Computed values

HSE06@PBE predicts that the (001) surface of InCl in Cmcm (15.8 Å film) has a theoretical Eg of 2.15 eV.
GGA-PBEsol gives a (0001) slab of Co2AlSi2 in P-3m1, No. 164 (13.9 Å film) an electronic density of states near the Fermi level (within about 0.2 eV) of 0.279 states/eV per atom.
WC predicts that the (010) surface of WMo in Cmmm (8.9 Å film) (remark: doubtful: it includes the strain energy of another functional's geometry) has a surface energy per unit area of 3.31 J m-2.
LDA gives CuAu-ordered Al0.5Ga0.5N a theoretical max. energy gap near EF of 3.023 eV and a theoretical occupied-unoccupied gap of 3.023 eV.
GGA-PBE predicts that Al at the Sn position in malayaite (CaSnSiO5) (1 in 4) has a net magnetic moment of the simulation cell (spin only) of 1 μB and a highest spin moment of any atom of 0.230 μB.
LDA gives an isolated sheet of gallium monoselenide a conduction band minimum below the vacuum level of 3.61 eV.
r²SCAN gives CsKTl2O2 in P-1 an atomic volume of 26.6 Å3/atom.
GGA-PBEsol gives C at the P position in Li4PH in C2/c, No. 15 (1 in 4) a theoretical max. energy gap near EF of 0.497 eV and a theoretical occupied-unoccupied gap of 0.098 eV.
PW91 predicts that a (101) slab of C16 Zr2Ni (10.2 Å film) has an electronic density of states near the Fermi level (within about 0.2 eV) of 1.199 states/eV per atom.
GGA-PBEsol predicts that an isolated sheet of germanous oxide has a mh* (harmonic average over directions) of 2.121 m_e.
GGA-PBEsol predicts that neutral B at an interstitial site in fluorite-type cobalt disilicide (48-atom cell, from the pure elements) has an E_form of 1.27 eV.
r²SCAN gives Si at the P position (site 2 of 3) in ordered NbAs0.25P0.75 in Cm, No. 8 (under +1% of biaxial strain in the (001) plane ({101} on the underlying tetragonal axes), 1 in 9) (remark: doubtful) an electronic density of states near the Fermi level (within about 0.4 eV) of 0.287 states/eV per atom.
SevenNet-l3i5 (machine-learned potential) predicts that Bi2AlRuO6 in R-3, No. 148 has a compression modulus of 117 GPa.
r²SCAN+SOC predicts that ReMoO6 in P4/nmm has an electronic density of states near the Fermi level (within about 0.4 eV) of 0.173 states/eV per atom.
GGA-PBEsol predicts that the (100) surface of GaAl2As3 in I-4m2 (10.0 Å film) has a valence band maximum below the vacuum level of 5.22 eV.
GGA-PBEsol gives the neutral As vacancy in Ba4As3 in I-43d, No. 220 (28-atom cell) an electronic density of states near the Fermi level (within about 0.4 eV) of 0.289 states/eV per atom.
GGA-PBEsol gives a (100) slab of FeCoB2 in Pmn21, No. 31 (6.0 Å film) an average nearest-neighbor distance ⟨dNN⟩ of 1.915 Å, a z_max − z_min of the slab's atomic positions of 4.406 Å and a shortest interatomic contact of 1.774 Å.
GGA-PBEsol predicts that ReRu in R-3m, No. 166 has a lattice constant a of 2.705 Å, a lattice constant c of 13.25 Å, a ρ of 17.04 g cm⁻³, an average nearest-neighbor distance ⟨dNN⟩ of 2.704 Å and a shortest interatomic contact of 2.704 Å.
GGA-PBEsol gives the neutral Ru vacancy in CsCl-type TiRu (32-atom cell) an electronic density of states near the Fermi level (within about 0.4 eV) of 0.386 states/eV per atom.
GGA-PBEsol predicts that the (10-10) surface of wurtzite ZnTe in P63mc (7.4 Å film) has a surface energy per unit area of 0.29 J m-2. Measurements on ZnTe (F-43m) find a surface energy of 0.56 J/m² ((110) face, fracture energy, fracture experiments).
GGA-PBEsol gives Hf2ZrTiO8 in C222, No. 21 an average high-frequency dielectric constant of 4.787 and a long-wavelength refractive index n∞ averaged over polarisation directions of 2.188.
SevenNet-l3i5+D3(BJ) (machine-learned potential) gives a (100) slab of barium metatantalate in Pbam, No. 55 (6.1 Å film) a surface energy per unit area of 1.01 J m-2.
GGA-PBEsol gives In4CN3 in Pm-3m, No. 221 an atomic volume of 12.8 Å3/atom.
GGA-PBE gives the (11-20) surface of MgGeN2 in R3m (9.6 Å film) a conduction band minimum below the vacuum level of 4.06 eV.
GGA-PBEsol predicts that Al6As3Sb2P in Cm has an average nearest-neighbor distance around Sb (CN = 4) of 2.627 Å and an average nearest-neighbor distance around P (CN = 4) of 2.381 Å.
SevenNet-0+D3(BJ) (machine-learned potential) predicts that Al2AsP in P3m1 has a ΔEf of -0.50 eV per atom.
GGA-PBEsol gives a (10-10) slab of Fe3Co3NiPd2 in P31m, No. 157 (7.7 Å film) a degree of spin polarisation around EF of -72.56 %.
GGA-PBE gives the (11-20) surface of Sn2Si3C4Ge in P3m1 (6.9 Å film) a surface energy per unit area of 1.09 J m-2.
r²SCAN gives a (101) slab of RhPb2 in I4/mcm, No. 140 (6.6 Å film) a surface energy per unit area of 0.60 J m-2.
GGA-PBE predicts that a (110) slab of MnCoAlSi in F-43m, No. 216 (7.9 Å film) (remark: doubtful: it includes the strain energy of another functional's geometry) has a surface energy per unit area of 1.98 J m-2.
LAK predicts that CoAu3 in Pm-3m (remark: not the ground state; doubtful: it includes the strain energy of another functional's geometry) has a ΔH_mix from the Fm-3m end members Au and Co of 152.9 meV atom⁻¹.
GGA-PBE gives a (001) slab of BaSn in Cmcm, No. 63 (14.2 Å film) a surface energy per unit area of 0.48 J m-2.